Computed values

- spinel CuCo2Se4 (Fd-3m): r²SCAN permittivity at 633 nm (ε1) 6.9, permittivity at 633 nm (ε2) 16
- YZn5Ga2 (#71): r²SCAN permittivity at 633 nm (ε1) -0.72, permittivity at 633 nm (ε2) 27
- Au3Ge2Sb2 (#12): r²SCAN permittivity at 633 nm (ε1) -14, permittivity at 633 nm (ε2) 25
- Mg2PdSi (#194): r²SCAN permittivity at 633 nm (ε1) 4.7, permittivity at 633 nm (ε2) 21
- Sc2AgGa (#225): r²SCAN permittivity at 633 nm (ε1) 2.7, permittivity at 633 nm (ε2) 16
- Ca2IrAu (#123): r²SCAN permittivity at 633 nm (ε1) -12, permittivity at 633 nm (ε2) 16
- Pt3Ge (#140): r²SCAN permittivity at 633 nm (ε1) 6.5, permittivity at 633 nm (ε2) 32
- ScFePt6 (#123): r²SCAN permittivity at 633 nm (ε1) 4.4, permittivity at 633 nm (ε2) 36
- NbCrPt2 (#123): r²SCAN permittivity at 633 nm (ε1) 11, permittivity at 633 nm (ε2) 30
- La5YAu6 (#71): r²SCAN permittivity at 633 nm (ε1) -5.1, permittivity at 633 nm (ε2) 17
- NiRh5Pt4 (#123): r²SCAN permittivity at 633 nm (ε1) -28, permittivity at 633 nm (ε2) 25
- Li2Pt3Sb2 (R3m): r²SCAN permittivity at 633 nm (ε1) -9.2, permittivity at 633 nm (ε2) 13